DFT results

Compound; Space group; Functional; CIELAB lightness L*; CIE a*; CIELAB b* (+ yellow, − blue); Metric chroma C*ab
Ti4ON; I41md; r2SCAN; 78; -1; 3; 3
WAl; P4/nmm; r2SCAN; 71; 1; -6; 6